r²SCAN gives Li7BiSe2 (Ibam) a bulk modulus of 31 GPa.